Simulation summary

Q: What does r2SCAN give for Hf substituting for V in paramontroseite VO2 (Pnma) (1 in 8)?
A: The spin polarisation near the Fermi level is 99.54 % and the net spin moment of the cell is 7 μB.

Q: What does HSE06+D3(BJ) give for SnTaVS6 (Cm)?
A: The net moment is 0.2 μB per atom.

Task: estimate the HSE06 result for the point defect Ir_V in A15 V3Sn (No. 223) (sublattice concentration 1/24).
Answer: density of states within about 0.4 eV of the Fermi level 0.660 states/eV per atom

Task: estimate the r2SCAN result for the point defect C_S (3-fold site) in Al5S8 (No. 216) (sublattice concentration 1/32).
Answer: substitution energy 0.9 eV

Task: estimate the r2SCAN+SOC result for the point defect Ta_Nb (site 3 of 3) in Nb3Si5C8 (No. 156) (16.7% Ta substitution).
Answer: density of states within about 0.4 eV of the Fermi level 0.316 states/eV per atom

Task: estimate the HISS result for Zr3PtPd2Al3 (No. 189).
Answer: density of states within about 0.2 eV of the Fermi level 0.461 states/eV per atom

Q: What does HSE12s give for the (100) facet of CuGa2AsTe2 (No. 119) (4.2 Å thick)?
A: The calculated smallest direct gap is 1.052 eV.

Task: estimate the r2SCAN result for YScSe2 (No. 160).
Answer: volume 22 Å³ per atom

Q: What does PBEsol give for a vanadium-for-palladium substitution in pyrite-type palladium dinitride (sublattice concentration 1/16) (remark: doubtful: the moment doesn't fit the electron count, so bands are partly filled on this k-mesh)?
A: The net spin moment of the cell is 1.829 μB and the largest spin moment on one atom is 1.482 μB.

Q: What does PBEsol give for PdCuP2O7 (No. 5) (remark: not the ground state)?
A: The density of states within about 0.4 eV of the Fermi level is 0.594 states/eV per atom, the spin polarisation near the Fermi level is -5.12 % and the largest spin moment on one atom is 0.654 μB.

Q: What does HSE06 give for the point defect V_Si⁰ (site 1 of 5) in SnSi5CGe5 (No. 25) (48 atoms per supercell)?
A: The density of states within about 0.4 eV of the Fermi level is 0.148 states/eV per atom.

Task: estimate the r2SCAN result for the (0001) facet of RuIr3 (No. 194) (10.9 Å thick).
Answer: surface energy 2.5 J/m²

Q: What does r2SCAN+SOC give for the point defect Lu_W in WAlO4 (No. 65) (25% Lu substitution)?
A: The density of states within about 0.4 eV of the Fermi level is 0.129 states/eV per atom.

Task: estimate the PBEsol result for the point defect V_Zn⁰ (site 2 of 3) in Sr5Zn6 (No. 65) (supercell of 33 atoms, under strontium-rich conditions).
Answer: defect formation energy 0.4 eV

Q: What does optB88-vdW give for a neutral Mg vacancy in MgGeP2 (P-4m2) (32-atom cell, from the pure elements) (remark: doubtful: it includes the strain energy of another functional's geometry)?
A: The defect formation energy is 2.4 eV.

Q: What does HSE06 give for the (010) surface of SrAg2In5 (Immm) (12.2 Å film) (remark: doubtful: it includes the strain energy of another functional's geometry)?
A: The surface energy is 0.7 J/m².